Calculated properties

Formula & Space group & Case & Method & Remark & Result \\
\hline
TaNb4Mn5 & P4/mmm & (110) surface, 8.6 Å film & DFT-r2SCAN & - & density of states within about 0.2 eV of the Fermi level 0.551 states/eV per atom; spin polarisation near the Fermi level -26.57 %; largest spin moment on one atom 3.139 μB \\
CaMgAuIn & C2/m & (110) surface, 8.2 Å film & r2SCAN+SOC & - & density of states within about 0.2 eV of the Fermi level 0.634 states/eV per atom \\
Zr6GaBi2 & P-62m, hexagonal & (10-10) slab, 19.9 Å film & DFT-r2SCAN & - & density of states within about 0.2 eV of the Fermi level 0.715 states/eV per atom \\
PdSn4 & P4/nbm, tetragonal & (100) slab, 12.9 Å film & DFT-PBEsol & - & density of states within about 0.2 eV of the Fermi level 0.562 states/eV per atom \\
Ta2Fe3Co & - & (10-10) film, about 12 Å thick (on the ordered crystal's own axes), with Mo for the outermost Fe & vdW-DF2 & - & density of states within about 0.2 eV of the Fermi level 1.295 states/eV per atom; spin polarisation near the Fermi level -4.03 %; largest spin moment on one atom 1.381 μB \\
Zr6NO2 & Pnnm, orthorhombic & (001) slab, 19.4 Å film & DFT-r2SCAN & - & density of states within about 0.2 eV of the Fermi level 0.550 states/eV per atom \\
MnNi4Ge & C2/m, monoclinic & (100) slab, 3.7 Å film & HSEsol & doubtful & density of states within about 0.2 eV of the Fermi level 0.270 states/eV per atom \\
Ca2LaAu2 & - & (101) slab, about 8 Å thick (on the ordered crystal's own axes), with Ba for the outermost Ca & DFT-PBEsol & - & density of states within about 0.2 eV of the Fermi level 0.943 states/eV per atom \\
AuAg4 & R-3m, rhombohedral & (10-11) slab, 9.9 Å film & DFT-HSE06 & - & density of states within about 0.2 eV of the Fermi level 0.252 states/eV per atom \\
Ta2W5 & R-3m, rhombohedral & (0001) slab, 6.4 Å film & rMS-RPBEl & - & density of states within about 0.2 eV of the Fermi level 1.014 states/eV per atom \\
CrFeSb4 & P2/m, monoclinic & (110) slab, 11.1 Å film & DFT-HSE06 & - & density of states within about 0.2 eV of the Fermi level 0.167 states/eV per atom; spin polarisation near the Fermi level 53.06 %; largest spin moment on one atom 3.814 μB \\
AgZnGa & I4mm & (110) surface, 12.2 Å film & DFT-HSE06 & - & density of states within about 0.2 eV of the Fermi level 0.252 states/eV per atom \\